Calculations on V₂RhGa (space group P4/mmm, No. 123) with MS-PBEl yield a mean density of states in a window of roughly ±0.2 eV centred on EF of 0.980 states/eV per atom.

With LAK, we obtain for AuSn (space group P6̄m2, No. 187) (fixed AuAl cell) a mean density of states in a window of roughly ±0.2 eV centred on EF of 0.447 states/eV per atom.